Calculated properties

| crystal | space group | case | theory | remark | result |
|---|---|---|---|---|---|
| aminated monoclinic HfO2(001), with 3.8 bridging NH2 and 3.8 bridging OH per nm² | - | band of the O-H stretch of hydrogen-bonded OH bonded to two Hf (3 modes per cell) at the reacting site before the step N-H* + MoO2Cl2 → N-MoO2Cl* + HCl, 1.1 nm² cell | rev-vdW-DF2 | not checked against measurements | IIR per cell (E ⊥ surface) 3.7 km/mol |
| amorphous SiO2 (densified) | - | reaction Si-O + H2 → Si-H + H-O of one molecule with one Si-O bond, at a typical Si–O–Si linkage of 137°, breaking bond 1.62 Å, target Si bonded to 4 O, leaving O to 2 Si | r2SCAN+rVV10 | this method missed its lab check on reaction energies; the glass is a bond-switching model | ΔG_rxn (25 °C, each gas at 1 bar) 2.60 eV; ΔG_rxn (400 °C, each gas at 1 bar) 3.05 eV; ΔG_rxn (900 °C, each gas at 1 bar) 3.66 eV |
| a shorted capacitor of wurtzite Al0.67Sc0.33N (0001) between Pt(111) electrodes | - | 8 cation planes thick, ordered alloy with zigzag chains of the rarer cation, fcc Pt strained to fit the film, abrupt single-domain model, with Ti in place of the metal of the electrode's first plane at its top interface, polarized away from the top interface | PBEsol on r2SCAN+rVV10 geometries | not checked against measurements; an electrode reconstructed | change of the top interface's conduction-band barrier relative to the unmodified interface -1.13 eV |
| bixbyite indium oxide | - | Sn_In-Mg_In associate, charge state 0, In site with 6 O neighbours at 2.13–2.23 Å and In site with 6 O neighbours at 2.18 Å | DFT-r2SCAN | - | ⟨q_Bader⟩ over 2 O atoms at 1.4 Å from the defect centre -1.33 e; net Bader charge of one oxygen atom located 2.6 Å from the centre of the defect -1.29 e; net Bader charge of one oxygen atom located 2.7 Å from the centre of the defect -1.34 e; ⟨q_Bader⟩ over 2 O atoms at 2.8 Å from the defect centre -1.31 e; ⟨q_Bader⟩ over 2 In atoms at 2.9 Å from the defect centre 1.92 e; net Bader charge of one oxygen atom located 3.1 Å from the centre of the defect -1.33 e |
| Si(110) covered with hydrogen except at the reacting site | - | band of the bend of SiH bonded to three Si (mixed with the bend of SiH bonded to Ge and two Si; 4 modes per cell) beside the reacting site before the step SiH2Cl2(g) → SiH2Cl* + Cl* (at two bonded surface atoms (bare Si and bare Ge)), slab model with a cell area of 1.3 nm² | DFT-PBEsol | not checked against measurements; rough, from few k-points | infrared intensity per cell, sum of the two in-plane polarizations 1200 km/mol |
| the reactant complex of the gas-phase protolysis Mo(OH)3F3 + H2O → Mo(OH)4F2 + HF | - | singlet | PW6B95-D3(BJ)//ωB97X-D3(BJ) | not checked against measurements | relative enthalpy at 298 K (vs. separated reactants) -44.4 kJ/mol |
| alpha-alumina | R-3c | Mg_Al-Mg_Al associate, charge 0, spin 1, about Ci symmetry, nucleus: O with 4 Al at 1.87 to 2.04 Å, 2.51 Å from the atom with the most spin, mean of 2 alike | r2SCAN on HSE06 geometries | in a test radical the isotropic part was over 25% off the all-electron value | isotropic part of the ¹⁷O hyperfine tensor -11.0 MHz; electron–nuclear dipolar coupling constant T for ¹⁷O (A∥ = A_iso + 2T) -12.6 MHz |
| single Ru adatom at an A step (with a square microfacet), with Ni in every third site of its edge, of Ru(0001) | - | - | transition-state theory on RPBE with PBEsol's prefactor | the same calculation in r2SCAN+rVV10 missed its lab check on barriers; functionals disagree on its spin; the added element's arrangement is assumed | terrace diffusion hop rate per path at 25 °C 1.7 s⁻¹; terrace diffusion hop rate per path at 100 °C 510 s⁻¹; terrace diffusion hop rate per path at 250 °C 340000 s⁻¹; terrace diffusion hop rate per path at 400 °C 1.2e+07 s⁻¹ |